Formula & System & Method & Remark & Bond dissociation energy at 0 K [eV] \\
\hline
gas-phase dissociation SiCl2(NHtBu) → SiCl2 + NHtBu & - & B2GP-PLYP-D3(BJ)//ωB97X-D3(BJ) & not checked against measurements & 2.62 \\
the gas-phase dissociation BMe2(OSiH3) → BMe(OSiH3) + CH3 & - & ωB97M-V//ωB97X-D3(BJ) & not checked against measurements & 4.43 \\
gas-phase VF$_{5}$ fragmenting into VF$_{4}$ and atomic fluorine & - & r2SCAN-D4//ωB97X-D3(BJ) & not checked against measurements; a structure keeps a stray imaginary mode & 3.38 \\
the gas-phase dissociation SiCpF2 → SiCpF + F & - & PBE0-D3(BJ)//ωB97X-D3(BJ) & not checked against measurements & 4.25 \\
gas-phase ZrFCl$_{3}$ fragmenting into ZrCl$_{3}$ and atomic fluorine & - & ωB97M-V//ωB97X-D3(BJ) & not checked against measurements & 6.48 \\
gas-phase dissociation Mo(iPrCp) → Mo + iPrCp & - & r2SCAN-D4//ωB97X-D3(BJ) & not checked against measurements & 2.02 \\
dissociation of gaseous Ir(O$_{2}$CH)$_{2}$ into Ir(O$_{2}$CH) and O$_{2}$CH & - & r2SCAN-D4//ωB97X-D3(BJ) & not checked against measurements; a ground state's spin is unsure & 4.92 \\
the gas-phase dissociation SF3Br → SF2Br + F & - & B2GP-PLYP-D3(BJ)//ωB97X-D3(BJ) & not checked against measurements & 3.59 \\
gas-phase dissociation Si(NMe2)2(OH) → Si(NMe2)2 + OH & - & B2GP-PLYP-D3(BJ)//ωB97X-D3(BJ) & not checked against measurements & 3.46 \\
gas-phase OsO$_{3}$F fragmenting into OsO$_{3}$ and atomic fluorine & - & ωB97M-V//ωB97X-D3(BJ) & not checked against measurements & 2.58 \\
the gas-phase dissociation HfS → Hf + S & - & ωB97M-V//ωB97X-D3(BJ) & not checked against measurements; includes a large, rough spin-orbit shift; an atom's spin-orbit lowering may be too small & 5.87 \\
gas-phase dissociation ZrF3(NMe2) → ZrF2(NMe2) + F & - & PBE0-D3(BJ)//ωB97X-D3(BJ) & not checked against measurements & 6.50 \\
gas-phase BHFCl fragmenting into BHCl and atomic fluorine & - & ωB97M-V//ωB97X-D3(BJ) & not checked against measurements & 7.27 \\
gas-phase dissociation Cu(acac)(NCMe) → Cu(acac) + MeCN & NCMe: acetonitrile, acac: acetylacetonato & PBE0-D3(BJ)//ωB97X-D3(BJ) & not checked against measurements & 1.23 \\
gas-phase CBr$_{2}$I$_{2}$ fragmenting into CBrI$_{2}$ and atomic bromine & - & CCSD(T)//ωB97X-D3(BJ) & not checked against measurements & 2.18 \\
gas-phase dissociation Ru(CNMe) → Ru + CNMe & CNMe: methyl isocyanide & ωB97M-V//ωB97X-D3(BJ) & not checked against measurements; an atom's spin-orbit lowering may be too small & 1.74 \\